Calculated properties

At the PBEsol level, the band of the bend of OH bonded to Si (mixed with the Si-O stretch of OH bonded to Si; motion of the slab's own bonds; one mode per cell) at the reacting site before the step O-H* + GaMe3 → O-GaMe2* + CH4 on α-cristobalite SiO2(101) with 4.9 single silanols per nm² (1.6 nm² cell) (remark: not checked against measurements) shows an infrared intensity (per cell, field normal to the surface) of 11 km/mol. At the r2SCAN+rVV10 on rev-vdW-DF2 geometries level, an ordered monolayer of the thiol C12H26S (R-SH → RS* + ½ H2, R = dodecyl) on clean Ti(0001) (3.85 molecules/nm², 2 per cell) (remark: this kind of calculation missed its lab check; r2SCAN+rVV10's magnetism here may be an artefact; such changes were mostly too negative; without spin, though the layer may be magnetic) shows a change in work function on coating of -1.96 eV. At the RPBE level, copper dialuminide in I4/mcm, #140 (C16-type, sheared along [001] on the (110) plane, remaining stresses relaxed to zero) shows a true shear stress (at 21% shear strain) of 5.92 GPa. At the PBEsol on r2SCAN geometries level, the model's 17 O atoms bonded to three Ti and one Hf in the amorphous HfO2 in a stack of amorphous HfO2 between TiN(111) electrodes with 5.2 more O per nm² (remark: atoms' shifts narrowly missed their lab check; one small model of the interface; the stack has a lower, rebuilt form; the shift's zero is unsure by a few tenths of an eV) shows a mean initial-state O 1s binding-energy shift (relative to the mean line 3 to 5.5 Å from the metal in the amorphous HfO2) of -0.01 eV, a lowest initial-state O 1s binding-energy shift (relative to the mean line 3 to 5.5 Å from the metal in the amorphous HfO2) of -0.28 eV and a highest initial-state O 1s binding-energy shift (relative to the mean line 3 to 5.5 Å from the metal in the amorphous HfO2) of 0.47 eV. According to HSE06, a B–Mg defect pair (B_Si–Mg_Si) in 4H-carborundum (4H polytype, charge +1, spin 1, on the quasi-cubic site of Si and the quasi-cubic site of Si, about C1 symmetry, nucleus: Mg with 4 C at 2.15 to 2.29 Å, part of the defect, 2.15 Å from the atom with the most spin) (remark: the isotropic part lacks core polarization) has an isotropic ²⁵Mg hyperfine coupling a of 15.6 MHz and an axial ²⁵Mg hyperfine coupling b (A∥ = a + 2b) of 1.36 MHz. According to r2SCAN + harmonic transition-state theory, F migration by the interstitial mechanism in TiTaN2 in I41/amd (in the fastest direction, nearly isotropic, under 1 bar each of HF and H2, as if the solution stayed dilute and no compound formed) (remark: not checked against measurements; the real crystal is probably full of vacancies, unlike this ideal one) has a log10 of the permeability in atoms/(m s) (100 °C) of -48.8, a log10 of the permeability in atoms/(m s) (400 °C) of -19.1 and a log10 of the permeability in atoms/(m s) (800 °C) of -5.3. According to LDA, polar o-Hf0.5Zr0.5O2 with 3.12% of the cations replaced by Ba and 1.56% of the O sites left vacant as compensation ((001) film with εxx = εyy = -1% in the film plane, one Zr16Hf15BaO63 SQS supercell, homogeneous reversal, former spacer layers carrying the polarization afterwards and former polar layers acting as spacers) (remark: not checked against measurements) has a switching barrier of 67.9 meV per formula unit, an energy of the reversed state relative to the start, with the dopants left in place of 34.0 meV per formula unit and a spontaneous polarization (half the charge switched along c) of 54.4 μC/cm². According to r2SCAN+rVV10, wz-AlN:Mg,Hf with 8.33% Mg and 8.33% Hf as percentages of all cation sites ((0001) epitaxial film, biaxial strain of +3%, alloy modelled by one Al40Mg4Hf4N48 SQS, spatially uniform P reversal passing through hexagonal BN-like layers) has a volume per cation site (at the transition state) of 19.97 Å³, a c/a ratio (at the transition state) of 1.324 and a calculated band gap (at the transition state) of 2.43 eV. At the rev-vdW-DF2 level, the band of the bend of OH bonded to Ga (the higher in wavenumber of 2 such; one mode per cell) at the reacting site before the step O-H* + MoO2Cl2 → O-MoO2Cl* + HCl on amorphous InGaZnO4 with a surface OH density of 6.9 nm⁻² (slab model with a cell area of 1.2 nm²) (remark: such values missed their lab check in r2SCAN+rVV10; one small patch, and a learned potential made the glass) shows a harmonic wavenumber of 872 cm-1. According to HSE06 ΔSCF on r2SCAN geometries, an O atom (neighbours In at 2.10 Å (which has 6 O), In at 2.13 Å (6 O), In at 2.18 Å (5 O), In at 2.39 Å (4 O); 3.07 Å from the defect) at an O vacancy (charge 0; the missing O was bonded to 4 In; nearest metals In at 1.9 Å, In at 2.2 Å, In at 2.3 Å, In at 2.7 Å and In at 3.9 Å) in amorphous In-Ga-Zn oxide (In:Ga:Zn = 4:1:1) (remark: not checked against measurements; a learned potential made the glass) has a core-level O 1s binding-energy shift (relative to its element's mean in the defect-free film) of -0.51 eV. According to r2SCAN+rVV10, the reaction AlMe2* → AlMe* + Me* (further dissociation; following AlMe3 → AlMe2* + Me*; the grafted Al is bonded to two O of the surface) on bare HfO2(-111) (monoclinic) (computational cell spanning 1.31 nm^2) has a highest occupied level of the slab (before the step, relative to vacuum) of -6.02 eV, a lowest unoccupied level of the slab (before the step, relative to vacuum) of -2.81 eV and a change in the cell's outward dipole (at the transition state, from the surface before the step) of 0.42 e Å. At the RPBE on r2SCAN+rVV10 geometries level, one Sc atom on defect-free freestanding single-layer GaSe (remark: the same calculation in r2SCAN+rVV10 missed its lab check; may not be converged; a lower state that displaces an atom of the sheet isn't counted) shows a binding energy (at its deepest site, against the free atom, positive if bound) of 2.01 eV. According to HSE06+D3(BJ), an O vacancy near the interface of amorphous HfO2 on single-layer WSe2 (within a-HfO2, 6.3 Å beyond interface 1, first shell of 3 Hf) (remark: one site in one model; one charge is only metastable; the glass itself may hold the carrier; this method missed its lab check; includes rebonding) has a vertical level above valence band of monolayer WSe2 (charge 0 to +1) of 0.69 eV, a relaxation energy after the vertical transition (charge 0 to +1) of 1.39 eV and a mass-weighted displacement ΔQ between the charge states (+1/0) of 16.9 amu^½ Å. At the HSE06 level, C on Si's site with added H near the interface of SiO2 on the polar faces of 4H-SiC (1.4 Å into the 4H-SiC from interface 2, the C face, (000-1), of 4H-SiC against SiO2) (remark: one site in one model; this method missed its lab check) shows a transition level above valence band of 4H-SiC (+1/0) of 1.60 eV and a transition level above valence band of 4H-SiC (0/-1) of 2.82 eV. According to BEEF-vdW on rescaled rev-vdW-DF2 geometries, O in-diffusion at Sc-terminated ScSi(010) (axes c < a < b, the most weakly bound atom of an adsorbed layer of 10.3 O atoms/nm² (6 per cell), with the others left on the surface, from its most stable site up to 2.15 Å deep to that 2.15 to 4.3 Å deep) (remark: not checked against measurements; a whole plane shifted sideways, so it may depend on the slab's size; metastable, as a structure with another adatom moved lies lower; the saddle leads to a state with a displaced host atom; not the effective barrier, as the route passes a lower minimum that would trap the atom) has an energy of the saddle point relative to the starting site (without zero-point energy) of 0.80 eV. According to r2SCAN+rVV10, a zero-bias junction of FE Hf0.5Zr0.5O2(001) (Pca2_1) with Ti-terminated TiN(111) on both sides (8 cation planes thick, ordered alloy, rock-salt TiN strained to fit the film, abrupt single-domain model, polarization counted from cubic fluorite, with Ta in place of all the outermost cations and 1/2 O added for each outermost cation at its top interface, polarized toward the top interface) (remark: not checked against measurements) has an out-of-plane polarization in the film's middle as a share of the bulk's of 103 %. At the HISS level, N on Si's site near the interface of SiO2 on Si0.75Ge0.25(001) strained to Si (at a depth of 3.8 Å in the Si0.75Ge0.25 from interface 1) (remark: one site in one model; one charge is only metastable; the same calculation in HSE06 missed its lab check) shows a transition level above valence band of Si0.75Ge0.25 (+1/0) of -0.15 eV. According to HSE06, Ru replacing Ga (Ru_Ga) in zinc-blende gallium monophosphide (minimum-energy configuration at every charge state) (remark: the spin is unsure; not checked against measurements) has a transition level above valence band (0/-1) of 1.37 eV, a pressure coefficient of the transition level's height above the valence band (0/-1) of 5 meV/GPa and a pressure coefficient of the transition level's depth below the conduction band (0/-1) of -26 meV/GPa. At the rev-vdW-DF2 level, the reaction SiH3CH3* → SiH2CH3* + H* on Si-terminated Mo3Si(110) precovered with 7.4 Br per nm² (1.35 nm² cell) (remark: this method missed its lab check on clean surfaces' barriers; the layer rearranges into a higher form than its reference, and a lower one may exist) shows an activation barrier from the adsorbed reactant of 0.94 eV, a reverse activation barrier from the separately adsorbed products of 0.66 eV and an energy of the transition state relative to the gas-phase reactant of 0.71 eV. At the transition-state theory on r2SCAN+rVV10 level, the reaction Si-C + H2S → Si-SH + H-C of one molecule with one Si-C bond in amorphous organosilicate dielectric (SiCOH) with a CH2 bridge fraction of 0.25 (model composition Si32C16O48H32) (scission of one 1.9 Å bond chosen for its low-energy product, with 1 O and 3 C around the attacked silicon and 2 H and 2 Si around the leaving carbon, whose other bonds lie 108°, 109° and 117° from it) (remark: not checked against measurements; the glass is a bond-switching model; no tunnelling or back reaction) shows a log10 of the prefactor in s⁻¹ (including the zero-point term, 900 °C) of 13.4. At the r2SCAN level, a Zn atom (bonded to 4 O; 2.22 Å from the defect) at interstitial H (charge -1; as a hydroxyl; nearest metals Zn at 2.2 Å, Zn at 2.3 Å, Zn at 2.4 Å, Zn at 2.5 Å and Zn at 2.8 Å) in amorphous Ga-Zn oxide (Ga:Zn = 1:1) (remark: such values missed their lab check; a learned potential made the glass; metals trap two of the electrons; includes a lasting rearrangement of the glass; the sign means little, as η is near 1) shows a quadrupole coupling C_Q of ⁶⁷Zn of 17.4 MHz and a field-gradient asymmetry η of 0.90. According to r2SCAN, a Zn atom (neighbours O at 1.86, 1.89 and 1.96 Å; nearest metal Ga at 2.94 Å; 2.38 Å from the defect) at an O vacancy (charge +2; the missing O was bonded to 1 In and 2 Zn; nearest metals Zn at 2.0 Å, Zn at 2.4 Å, In at 2.7 Å, Ga at 3.1 Å and Ga at 3.5 Å) in amorphous mixed oxide of indium, gallium and zinc in the atomic proportions 1:1:2 (remark: not checked against measurements; a learned potential made the glass; without the cell's charged background, about 0.2 eV higher per unit of positive charge; with the core hole its sign may differ) has an initial-state Zn 1s binding-energy shift (relative to its element's mean in the defect-free film) of 1.03 eV and an initial-state Zn 1s binding-energy shift (relative to the same atom without the defect) of 0.81 eV. At the transition-state theory with Eckart tunneling on PW6B95-D3(BJ)//ωB97X-D3(BJ) level, the formation of V(BCl2O)Cl4 from VOCl3 and BCl3 via gas-phase addition (remark: not checked against measurements; may be far slower at low pressure) shows a log10 of the rate constant in cm³ molecule⁻¹ s⁻¹ (100 °C, high-pressure limit) of -22.5, a log10 of the rate constant in cm³ molecule⁻¹ s⁻¹ (200 °C, high-pressure limit) of -21.0, a log10 of the rate constant in cm³ molecule⁻¹ s⁻¹ (300 °C, high-pressure limit) of -20.0 and a log10 of the rate constant in cm³ molecule⁻¹ s⁻¹ (400 °C, high-pressure limit) of -19.3. At the ωB97X-D3(BJ) level, the post-reactive complex in the gas-phase reaction of Hf(CH3O)4 with HBr to give Hf(CH3O)3Br and CH3OH (singlet spin state) shows a H-O distance (bond that the reaction forms) of 0.97 Å and a H-O Mayer bond order (bond that the reaction forms) of 0.93.